Computed values

harmonic transition-state theory on RPBE//rev-vdW-DF2 predicts that protonation of adsorbed acac by NH₃* to form Hacac* and NH₂* on Mo(111) (Hacac: acetylacetone (enol), acac: acetylacetonate) has a log10 of the site-normalized forward rate constant in s⁻¹ at unit coverages, 200 °C of 0.3, a log10 of the site-normalized forward rate constant in s⁻¹ at unit coverages, 300 °C of 2.3, a log10 of the site-normalized forward rate constant in s⁻¹ at unit coverages, 400 °C of 3.7 and a log10 of the reverse rate constant in s⁻¹ at 300 °C, per site at unit coverages of 7.6.

harmonic transition-state theory on r²SCAN+rVV10//rev-vdW-DF2 gives the reaction HCN* → CH* + N* on Ru(10-11) (remark: the same calculation in rev-vdW-DF2 missed its lab check on barriers) a base-10 logarithm of the forward reaction rate constant in s⁻¹ at 200 °C of 4.9, a base-10 logarithm of the forward reaction rate constant in s⁻¹ at 300 °C of 6.4, a base-10 logarithm of the forward reaction rate constant in s⁻¹ at 400 °C of 7.4, a log10 of the reverse rate constant in s⁻¹ at 300 °C, per site at unit coverages of -5.6 and a log10 of the reactive uptake coefficient per gas-surface collision at T = 300 °C of 0.0.

harmonic transition-state theory on optB88-vdW//rev-vdW-DF2 predicts that the reaction Rh(EtCp)(cod)* + O* → Rh(cyclo[C(CHCH3)CHCHCHCH])(cod)* + OH* on Rh(111) (cod: 1,5-cyclooctadiene) (remark: the same calculation in rev-vdW-DF2 missed its lab check on barriers; the barrier may be too low, as DFT didn't follow the whole path) has a log10 of the site-normalized forward rate constant in s⁻¹ at unit coverages, 200 °C of 3.0, a log10 of the site-normalized forward rate constant in s⁻¹ at unit coverages, 300 °C of 4.7, a log10 of the site-normalized forward rate constant in s⁻¹ at unit coverages, 400 °C of 5.9 and a log10 of the reverse rate constant in s⁻¹ at 300 °C, per site at unit coverages of -8.2.